We ran HSE06 on a (11-20)-oriented rhombohedral C4 Nb1 Ta2 V1 surface (R-3m, rhombohedral) (film thickness 7.7 Å) and found that its density of states within about 0.2 eV of the Fermi level is 0.336 states/eV per atom.

We ran r²SCAN on the (100) surface of CaAg2Ge2 (I4/mmm) (8.6 Å film) (remark: doubtful) and found that its density of states within about 0.2 eV of the Fermi level is 0.409 states/eV per atom.

We ran optB88-vdW on the (10-10) surface of Hf3AuCu2Zn3 (P-62m) (12.0 Å film) and found that its density of states within about 0.2 eV of the Fermi level is 0.912 states/eV per atom.

We ran GGA-PBEsol on a (10-10)-oriented hexagonal Al6 Ir1 Si2 surface (P-62m, hexagonal) (film thickness 17.3 Å) and found that its density of states within about 0.2 eV of the Fermi level is 0.248 states/eV per atom.

We ran HISS on a film with its surfaces parallel to the (100) planes of Ca1 Pd2 Sn1 (thickness ≈ 8 Å, indices referred to the ordered cell, Pb substituted for the outermost Sn) and found that its density of states within about 0.2 eV of the Fermi level is 0.445 states/eV per atom.

We ran r2SCAN+SOC on a (100)-oriented tetragonal As1 Cu1 Ge1 Zr1 surface (P4/nmm, tetragonal) (film thickness 3.7 Å) and found that its density of states within about 0.2 eV of the Fermi level is 0.339 states/eV per atom.

We ran GGA-PBEsol on a (010)-oriented orthorhombic Ag1 Pt1 Y1 surface (Cmcm, orthorhombic) (film thickness 9.5 Å) and found that its density of states within about 0.2 eV of the Fermi level is 0.451 states/eV per atom.

When orthorhombic Ba1 Cd2 (Imma, orthorhombic) is calculated with HSE06, the density of states within about 0.2 eV of the Fermi level is 0.613 states/eV per atom.